Simulation summary

the aqueous conversion of [Ni(H2O2)(O2)(H2O)4]⁺ (octahedral, quartet, ligand bound by 1 O and 1 OH, protonated at O and coordinated O) to [Ni(H2O2)(O2)(H2O)3]⁺ (square pyramidal, doublet, ligand bound by 1 O and 1 OH, protonated at O and coordinated O), balanced by liquid water; ligand, in any protonation state: peroxide; r²SCAN-D4/SMD//B3LYP-D4 with no outer waters (remark: not checked against measurements; a ligand is largely a radical, so the oxidation state is only formal); standard Gibbs energy change at 25 °C 60.6 kJ/mol
aqueous conversion of [Hf(C6H5O3)(OH)3(H2O)] (distorted octahedral, singlet, ligand bound by 1 carbonyl O and 1 phenolic O) to [Hf(C6H5O3)(OH)3] (trigonal bipyramidal, singlet, ligand bound by 1 carbonyl O and 1 phenolic O), balanced by liquid water; ligand, in any protonation state: maltolate; r²SCAN-D4/SMD//B3LYP-D4 with no outer waters (remark: not checked against measurements); standard Gibbs energy change at 25 °C 16.5 kJ/mol
the aqueous conversion of [Co(C2HO4)(H2O)5]²⁺ (octahedral, singlet, ligand bound by 1 carboxyl O, protonated at carboxyl O) to [Co(C2HO4)(H2O)4]²⁺ (octahedral, quintet, ligand bound by 2 carboxyl O, protonated at carboxyl O), balanced by liquid water; ligand, in any protonation state: oxalate; LC-ωPBE-D3(BJ)/SMD//B3LYP-D4 with no outer waters (remark: not checked against measurements); standard Gibbs energy change at 25 °C 40.3 kJ/mol
aqueous conversion of [MoO(SO4)(OH)(H2O)3] (distorted octahedral, doublet, ligand bound by 1 sulfuryl O) to [MoO(SO4)(OH)(H2O)2] (octahedral, doublet, ligand bound by 2 sulfuryl O), balanced by liquid water; ligand, in any protonation state: sulfate; PBE0-D3(BJ)/SMD//B3LYP-D4 with no outer waters (remark: not checked against measurements); standard Gibbs energy change at 25 °C 7.1 kJ/mol
aqueous conversion of [CuF(H2O)5]²⁺ (octahedral, triplet) to [CuF(H2O)5]²⁺ (octahedral, singlet); r²SCAN-D4/SMD//B3LYP-D4 with no outer waters (remark: not checked against measurements); standard Gibbs energy change at 25 °C 74.4 kJ/mol